Compound	Symmetry	Method	Result
tetragonal Al3Y2La	P4/mmm, No. 123	r²SCAN	average La Bader charge 1.06 e; average Y Bader charge 1.36 e; average Al Bader charge -1.26 e
monoclinic Fe5Ti3As4	Pm, No. 6	r²SCAN	average Ti Bader charge 1.35 e; average Fe Bader charge 0.24 e; average As Bader charge -1.31 e
tetragonal WNb5Ta2	I4/mmm, No. 139	r²SCAN	average Ta Bader charge -0.08 e; average Nb Bader charge 0.23 e; average W Bader charge -1.00 e
Fe5V14O32	P1	r²SCAN+U	average Fe Bader charge 1.75 e; average V Bader charge 2.10 e; average O Bader charge -1.19 e
cubic Pb4Na3CsBr12	Im-3, No. 204	r²SCAN+rVV10	average Cs Bader charge 0.87 e; average Na Bader charge 0.89 e; average Pb Bader charge 1.21 e; average Br Bader charge -0.70 e
orthorhombic CoNb2Si2	Immm, No. 71	r²SCAN	average Nb Bader charge 1.06 e; average Co Bader charge -0.88 e; average Si Bader charge -0.62 e
Co2HfGe	Cmcm	r²SCAN	average Co Bader charge -0.53 e; average Hf Bader charge 1.59 e; average Ge Bader charge -0.54 e
hexagonal SnCaB	P-6m2, No. 187	r²SCAN	average Ca Bader charge 1.34 e; average Sn Bader charge -0.30 e; average B Bader charge -1.04 e
Ca3RhZn	Pmmn	r²SCAN	average Ca Bader charge 1.24 e; average Rh Bader charge -2.36 e; average Zn Bader charge -1.36 e
Zr5Ru6Al	Immm	r²SCAN	average Zr Bader charge 1.57 e; average Ru Bader charge -1.54 e; average Al Bader charge 1.38 e
tetragonal Ga2LaCa	P4/mmm, No. 123	r²SCAN	average Ca Bader charge 1.31 e; average La Bader charge 1.18 e; average Ga Bader charge -1.25 e
tetragonal Mg2AcH7	P41212, No. 92	r²SCAN	average Ac Bader charge 2.00 e; average Mg Bader charge 1.69 e; average H Bader charge -0.77 e